First-principles data

compound, case, functional, remark, result
Si(110) surface with all other sites capped by H, "those unreacted Si-H bonds that were held in place (9 per cell) around the step SnH4(g) → SnH3* + H* (at two bonded surface atoms (bare Si and bare Si)), 1.3 nm² surface cell", finite-field PBEsol, not checked against measurements; the product may have lower forms; each bond is taken as a local mode, total IR absorption intensity of these bonds' stretches in the step's product state (E-field along the surface normal) 51 km/mol
Q³ α-cristobalite SiO2(101) surface (4.9 SiOH nm⁻²), "those unreacted O-H bonds that were held in place (1 per cell) around the step O-HfCl3* + Me2NNH2 → O-HfCl2(NHNMe2)* + HCl (earlier: HfCl4 binds at O-H and loses Cl as HCl), 1.6 nm² surface cell", finite-field PBEsol, not checked against measurements; the product may have lower forms; each bond is taken as a local mode, total IR absorption intensity of these bonds' stretches in the step's product state (E-field along the surface normal) 160 km/mol
"Si0.5Ge0.5(100) in which the dimer Si carries OH and the dimer Ge carries H, alternating sides along the row", "those unreacted O-H bonds that were held in place (1 per cell) around the step O-H* + HfCl4 → O-HfCl3* + HCl, 1.2 nm² surface cell", finite-field PBEsol, not checked against measurements; one random arrangement of the alloy; each bond is taken as a local mode, "total infrared stretching intensity before the reaction step, polarised perpendicular to the surface 18 km/mol"